Simulation summary

Formula; Space group; Functional; Longitudinal speed of sound in a polycrystal [km/s]; Transverse speed of sound in a polycrystal [km/s]; Elastic Debye temperature [K]; lab value
ordered AlAs0.125P0.375Sb0.5; I-4m2; PET-MAD-S 1.6 (machine-learned potential); 5.470; 3.104; 351.1; -
sodium lithium sulfide (NaLiS); F-43m; PBE+D3; 5.679; 3.065; 380.7; -
ordered Ga0.25Al0.75P0.25Sb0.5As0.25; Pm; PET-OMAD-S (machine-learned potential); 4.987; 2.772; 314.4; -
SnGe2Si9; P31m; GFN1-xTB (tight binding); 6.612; 3.603; 420.9; -
sodium silver selenide (Na5Ag3Se4); P-43m; DFT-PBEsol; 3.821; 2.001; 234.2; -
AlAs2Ga2N; Pm; PET-OMat-S (machine-learned potential); 5.438; 3.113; 387.6; -
C7GeSi7Sn; R3m; MACE-MPA-0 (machine-learned potential); 8.187; 4.559; 654.2; -
Al5AsGaP5; Pmm2; PET-OMat-S (machine-learned potential); 7.037; 4.035; 481.5; -
cubic perovskite strontium stannate; -; PBE+D3(BJ); 6.476; 3.865; 529.6; -
In4Ga4AsP7; Pm; PET-OMAD-S+D3(BJ) (machine-learned potential); 5.040; 2.723; 321.4; -
ordered Al0.625In0.375P0.5As0.5; P1; PET-OMAD-S+D3(BJ) (machine-learned potential); 5.336; 2.822; 331.5; -
zinc-blende boron phosphide; -; SevenNet-0 (machine-learned potential); 9.644; 4.822; 710.7; Debye temperature 985 K
Al6PSb5; Cm; MACE-MPA-0+D3(BJ) (machine-learned potential); 4.931; 2.579; 285.8; -
C3NTi4; Pm-3m; DFT-PBEsol; 10.38; 6.351; 978.1; -
In2SeS; Pmn21; DFT-PBEsol; 3.166; 1.836; 209.1; -
B2 rhodium aluminide; Pm-3m; PET-MAD-S 1.6 (machine-learned potential); 6.241; 3.636; 507.5; -
ordered Ge2Sn0.5Si0.5N4; I-4; PET-MAD-S 1.6 (machine-learned potential); 7.732; 4.212; 618.4; -
diamond cubic silicon; Fd-3m; WC; 8.695; 5.130; 622.5; longitudinal speed of sound 8433 m/s (diamond structure), transverse speed of sound 5.84 km/s (approximate, anisotropic), Debye temperature 645 K (single crystal, 280 K)
ordered AlAs0.5P0.25Sb0.25; Pm; PET-MAD-S 1.6 (machine-learned potential); 5.648; 3.220; 370.1; -
cubic aluminum antimonide; -; PBE+D4; 4.717; 2.669; 286.9; longitudinal speed of sound 4.85 km/s (298 K), transverse speed of sound 2.84 km/s, Debye temperature 292 K (zincblende, 300 K)
galena (PbS); Fm-3m; DFT-PBEsol; 3.660; 2.074; 229.0; longitudinal speed of sound 4080 m/s, or 4.08 km/s (cubic, 298 K), transverse speed of sound 1900 m/s (300 K, ultrasonic pulse-echo), Debye temperature 225 K (cubic NaCl, calorimetric, 3-D Debye fit to heat capacity, 50 K to room temperature)
AlBSbP; I212121; MACE-MPA-0 (machine-learned potential); 5.416; 2.719; 337.6; -
AlAs2GaInSb; C2; MACE-MPA-0 (machine-learned potential); 4.287; 2.307; 254.3; -
Al6BGaP8; P1; PET-OMat-S (machine-learned potential); 7.773; 4.520; 554.1; -